DFT results

When RbCeSe4 (space group P4/nbm, No. 125) is calculated with r2SCAN+rVV10, the shortest Se–Se distance is 2.40 Å, the dNN(Ce–Se) is 3.07 Å and the dNN(Rb–Se) is 3.54 Å.
When ZrTaCo2Ir2Zn2 (space group P-4m2, No. 115) is calculated with r²SCAN, the dNN(Ir–Zn) is 2.62 Å, the dNN(Ta–Ir) is 2.62 Å, the dNN(Co–Zn) is 2.63 Å, the dNN(Ta–Co) is 2.63 Å and the dNN(Zr–Co) is 2.70 Å.
When LiPuVF6 (space group P-31c, No. 163) is calculated with r2SCAN+U, the dNN(Li–F) is 2.02 Å, the dNN(V–F) is 2.07 Å and the dNN(Pu–F) is 2.32 Å.
We ran r²SCAN on Ca3Mg3In2Ga (space group P-62m, No. 189) and found that its dNN(Mg–Ga) is 2.86 Å, its dNN(Mg–In) is 3.11 Å and its dNN(Ca–Ga) is 3.22 Å.
When Na2CrHf2S6 (space group C2/m, No. 12) is calculated with r²SCAN, the dNN(Cr–S) is 2.46 Å, the dNN(Hf–S) is 2.52 Å and the dNN(Na–S) is 2.85 Å.
When TaMo4Si3 (space group I4/mcm, No. 140) is calculated with r²SCAN, the shortest Si–Si distance is 2.49 Å, the shortest Ta–Ta distance is 2.49 Å and the dNN(Mo–Si) is 2.52 Å.
When Na4Al3Si3O12Cl (space group P-43n) is calculated with r²SCAN, the dNN(Si–O) is 1.62 Å, the dNN(Al–O) is 1.74 Å, the dNN(Na–O) is 2.33 Å and the dNN(Na–Cl) is 2.72 Å.
When Cu2Si (space group I41/amd) is calculated with r²SCAN, the shortest Cu–Cu distance is 2.53 Å and the dNN(Cu–Si) is 2.53 Å.